Calculated properties

Crystal  Space group  System  Method  Result
intermetallic PdAl₆  Cmcm  -  DFT (r2SCAN)  ΔEf -0.18 eV atom⁻¹
Ge4TeSe3  Pmn21  Ge on Te's site  the study of a defect (r²SCAN+rVV10, against HSE06's band edges)  defect formation energy E_f (EF at midgap, most favorable chemical potentials) 0.80 eV; defect formation energy at mid-gap on the lowest-energy site under the most favorable growth conditions 0.80 eV
zincite (ZnO)  -  lithium replacing zinc  r²SCAN, against HSE06's band edges  ionization energy of the deepest defect level, measured from the nearer band edge 0.37 eV; acceptor energy level EA measured from the top of the valence band 0.37 eV
Sn₆SiO₈  F-43m  -  r²SCAN+rVV10  magnetic moment 0.00 μB per atom
Na₂Se₂O₇  P-1  -  r²SCAN+rVV10  cell volume per atom 13.6 A^3/atom
bismuth molybdenum oxide (Bi₂MoO₆)  Aea2  palladium replacing bismuth  the study of a defect (r²SCAN, against HSE06's band edges)  defect formation energy E_f (EF at midgap, most favorable chemical potentials) 1.59 eV
yttrium hafnium oxide (Y₂HfO₅)  Cmcm  -  DFT (r2SCAN)  separation between the STH level and the top of the valence band 2.02 eV; hole self-trapping energy 0.698 eV
hafnium molybdenum silicide (HfMoSi)  Pnma  -  DFT (r2SCAN)  minimum site-exchange energy of two unlike atoms 1.50 eV